Q: What does r²SCAN's bands fitted to HSE06's (with spin-orbit coupling) give for ScTe2Tl in R-3m (temperature: 600, bands: hse06, doping: 20)?
A: The bandgap of the input band structure (HSE06 with spin-orbit coupling, negative if the bands overlap) is 0.36 eV.

Q: What does r²SCAN's bands fitted to HSE06's (with spin-orbit coupling) give for KSbTe2 in R-3m (temperature: 600, bands: hse06, doping: 20)?
A: The bandgap of the input band structure (HSE06 with spin-orbit coupling, negative if the bands overlap) is 1.00 eV.

Task: estimate the r²SCAN's bands fitted to HSE06's (with spin-orbit coupling) result for AlBa2NbO6 in Fm-3m (temperature: 600, bands: hse06, doping: 21).
Answer: bandgap of the input band structure (HSE06 with spin-orbit coupling, negative if the bands overlap) 4.46 eV

Q: What does r²SCAN's bands fitted to HSE06's (with spin-orbit coupling) give for GaNbO6Sr2 in I4/m (temperature: 600, bands: hse06, doping: 21)?
A: The bandgap of the input band structure (HSE06 with spin-orbit coupling, negative if the bands overlap) is 4.97 eV.

Task: estimate the r²SCAN's bands fitted to HSE06's (with spin-orbit coupling) result for Cs3NbS2Se2 in Fmm2.
Answer: bandgap of the input band structure (HSE06 with spin-orbit coupling, negative if the bands overlap) 3.07 eV